Computed values

We ran DFT (r2SCAN) on PuIrIn5 in P4/mmm and found that its formation energy is -0.45 eV per atom.

When Y2Zn3In3 in Pmmm is calculated with DFT (r2SCAN), the states at the Fermi level is 0.42 per eV per atom.

We ran r²SCAN+rVV10 on TaNi2Te2Se in P21/m and found that its mean Bader basin volume (Ni) is 12.5 Å³, its mean Bader basin volume (Ta) is 14.0 Å³, its mean Bader basin volume (Te) is 32.1 Å³ and its mean Bader basin volume (Se) is 29.8 Å³.

We ran r²SCAN+rVV10 on VOCl3 in Pnma and found that its gap slope with pressure is -160 meV/GPa, its calculated gap slope with log volume is 1.48 eV, its calculated least direct gap slope with log volume is 1.48 eV and its hydrostatic bulk modulus is 9.2 GPa.

We ran r²SCAN+U+rVV10 on TlCuMnCl5 in C2/c and found that its nearest neighbours (Cu–Cl) is 2.26 Å, its nearest neighbours (Mn–Cl) is 2.43 Å and its nearest neighbours (Tl–Cl) is 3.14 Å.

When Cs2Rb2CdAs2 in R-3m is calculated with r²SCAN+rVV10, the electron density of states mass is 0.29 m_e, the effective density of conduction states at 300 K is 3.9e+18 per cm³, the distance to the next conduction band is 1.50 eV, the hole mass is 1.5 m_e, the hole density of states mass is 3.1 m_e and the effective density of valence states at 300 K is 1.4e+20 per cm³.

When C34H30N4O12 in P-1 is calculated with hybrid DFT (HSE06), the calculated least direct gap is 2.53 eV and the calculated band gap with spin-orbit coupling is 2.45 eV.

We ran DFT (r2SCAN) on MgRhCuAu in Pmmm and found that its states at the Fermi level is 0.57 per eV per atom.

When Ag3Sc3AlSe8 in R-3m is calculated with DFT (r2SCAN), the plasma frequency is 2.31 eV, the rms Fermi velocity is 4.08 ×10⁵ m/s, the resistivity times mean free path is 40.1 ×10⁻¹⁶ Ω m², the lowest plasma frequency is 2.22 eV, the highest plasma frequency is 2.35 eV and the resistivity times mean free path along best axis is 38.6 ×10⁻¹⁶ Ω m².

We ran r²SCAN+U on CaZnCoF6 in P-31c and found that its site moments (Co) is 2.65 μB.

We ran r²SCAN+rVV10 on ordered KNaPS3 in C2/m and found that its hole mass (along b) is 0.94 m_e, its hole mass (at 3° from a) is 3.2 m_e and its hole mass (at 3° from the normal to the ab plane) is 11 m_e.

When Hf3Rh4Al8 in Fm-3m is calculated with DFT (r2SCAN), the formation energy is -0.87 eV per atom.